Simulation summary

1. MoSiC2 (P3m1), neutral Si vacancy (site 1 of 2), 32-atom cell, from the pure elements: r2SCAN energy of formation 5.5 eV
2. CaSi<sub>2</sub> (#212), neutral antisite Ca on the Si sublattice (Ca<sub>Si</sub>), 24-atom cell, Si-rich growth conditions: SevenNet-0 (machine-learned potential) energy of formation 1.9 eV
3. Si<sub>2</sub>CGe (#160), neutral antisite C on the Si sublattice (C<sub>Si</sub>) (3-fold site), 28-atom supercell, elemental reference states: LDA (remark: doubtful: it includes the strain energy of another functional's geometry) energy of formation 5.7 eV
4. ordered W<sub>0.25</sub>Mo<sub>0.75</sub>S<sub>2</sub> (#187), neutral antisite W on the Mo sublattice (W<sub>Mo</sub>) (site 2 of 2), 48-atom supercell, elemental reference states: PBE+D3(BJ) energy of formation 0.2 eV
5. Mg<sub>3</sub>Sb<sub>2</sub> (#164), neutral vacancy on the Mg sublattice (V<sub>Mg</sub>) (6-fold site), 45-atom cell, Mg-rich growth conditions: PET-OMat-S (machine-learned potential) energy of formation 1.3 eV
6. Cu<sub>7</sub>InO<sub>4</sub> (#12), neutral vacancy on the O sublattice (V<sub>O</sub>) (3-fold site), 24-atom supercell, elemental reference states: LDA (remark: doubtful: it includes the strain energy of another functional's geometry) energy of formation 3.2 eV
7. Zn<sub>2</sub>CdS<sub>3</sub> (#156), neutral vacancy on the Cd sublattice (V<sub>Cd</sub>) (site 1 of 2), 36-atom supercell, elemental reference states: WC (remark: doubtful: it includes the strain energy of another functional's geometry) energy of formation 3.9 eV
8. Sn<sub>6</sub>CoAu<sub>5</sub> (#164), neutral vacancy on the Au sublattice (V<sub>Au</sub>) (site 3 of 3), 36-atom supercell, elemental reference states: PBE (remark: doubtful: it includes the strain energy of another functional's geometry) energy of formation 0.6 eV
9. Ti<sub>2</sub>ZrO (#65), neutral vacancy on the Zr sublattice (V<sub>Zr</sub>) (4-fold site), 32-atom supercell, elemental reference states: SevenNet-l3i5 (machine-learned potential) energy of formation 1.4 eV
10. ordered In<sub>0.5</sub>Ga<sub>0.5</sub>AlO<sub>3</sub> (#146), neutral vacancy on the In sublattice (V<sub>In</sub>), 40-atom supercell, elemental reference states: SevenNet-0 (machine-learned potential) energy of formation 7.0 eV
11. Mg5ZnO6 (Cmmm), neutral Mg vacancy (site 1 of 3), 24-atom cell, from the pure elements: SevenNet-l3i5 (machine-learned potential) energy of formation 7.4 eV
12. ordered InSe<sub>0.5</sub>S<sub>0.5</sub> (#164), neutral antisite S on the In sublattice (S<sub>In</sub>) (next to 1 In and 3 S), 32-atom supercell, elemental reference states: revPBE+D3(BJ) (remark: doubtful: it includes the strain energy of another functional's geometry) energy of formation 2.3 eV
13. MnO (R-3m), neutral Li interstitial, 28-atom cell, O-rich: PBE energy of formation 1.7 eV
14. ordered Mg<sub>0.25</sub>Cd<sub>0.25</sub>Zn<sub>0.5</sub>O (#156), neutral vacancy on the O sublattice (V<sub>O</sub>) (site 3 of 8), 48-atom supercell, elemental reference states: MACE-MPA-0+D3(BJ) (machine-learned potential) energy of formation 4.4 eV
15. ordered Ga<sub>0.25</sub>Al<sub>0.75</sub>P<sub>0.75</sub>As<sub>0.25</sub> (#25), neutral vacancy on the Ga sublattice (V<sub>Ga</sub>), 32-atom supercell, elemental reference states: PBEsol+D3(BJ) (remark: doubtful: it includes the strain energy of another functional's geometry) energy of formation 4.9 eV
16. monoclinic HfO<sub>2</sub>, neutral Hf interstitial (Hf<sub>i</sub>), 24-atom cell, Hf-rich growth conditions: MACE-MPA-0 (machine-learned potential) energy of formation 5.3 eV
17. ordered In<sub>0.25</sub>Ga<sub>0.75</sub>Se<sub>0.5</sub>S<sub>0.5</sub> (#156), neutral vacancy on the Se sublattice (V<sub>Se</sub>) (next to 3 In), 32-atom supercell, elemental reference states: LDA (remark: doubtful: it includes the strain energy of another functional's geometry) energy of formation 1.7 eV
18. CsBrF<sub>4</sub> (#71), neutral vacancy on the Br sublattice (V<sub>Br</sub>) (site 1 of 2), 24-atom supercell, elemental reference states: PBEsol energy of formation 5.5 eV
19. WHfO<sub>5</sub> (#6), neutral H in an interstitial position (H<sub>i</sub>), -1% biaxial strain in the (001) plane of the ordered structure, 28-atom supercell, referenced to the pure elements: PBEsol energy of formation -1.5 eV
20. V<sub>2</sub>InYO<sub>8</sub> (#82), neutral vacancy on the O sublattice (v<sub>O</sub>) (3-fold site), 24-atom supercell, elemental reference states: PBEsol (remark: doubtful) energy of formation 4.5 eV
21. RuO2 (P42/mnm), neutral C interstitial, 24-atom cell, Ru-rich: PBE (remark: doubtful: it includes the strain energy of another functional's geometry) energy of formation 3.9 eV
22. ordered MgSi<sub>0.5</sub>Ge<sub>0.5</sub>O<sub>3</sub> (#8), neutral vacancy on the O sublattice (V<sub>O</sub>) (next to 2 Ge, 1 Mg and 1 Si), 30-atom supercell, elemental reference states: PBEsol (remark: doubtful: it includes the strain energy of another functional's geometry) energy of formation 4.4 eV
23. Mo<sub>3</sub>TiN<sub>4</sub> (#187), neutral vacancy on the Mo sublattice (V<sub>Mo</sub>) (site 2 of 2), 32-atom supercell, elemental reference states: PBE energy of formation 1.0 eV
24. Pt<sub>2</sub>Sr (#227), neutral vacancy on the Pt sublattice (V<sub>Pt</sub>), 24-atom cell, Pt-rich growth conditions: optB88-vdW (remark: doubtful: it includes the strain energy of another functional's geometry) energy of formation 2.3 eV